Calculated properties

Compound & Space group & Case & Theory & Remark & Voronoi spin population of the atom [electrons] & s-orbital spin population in the atom's PAW sphere [electrons] & Site-projected net spin of p character (PAW sphere) [electrons] & N$_{d}$↑ − N$_{d}$↓ in the atom's PAW sphere [electrons] \\
\hline
diamond cubic silicon & Fd$\bar{3}$m, No. 227 & As-Zn pair (As$_\text{Si}$–Zn$_\text{Si}$), charge +1, spin 1, about C3v symmetry, nucleus: Si with 4 Si at 2.35 to 2.36 Å, 5.95 Å from the atom with the most spin, mean of 3 alike & HSE06 hybrid DFT & the ground state is unsure; probably depends on the cell's size & 0.024 & 0.001 & 0.011 & 0.001 \\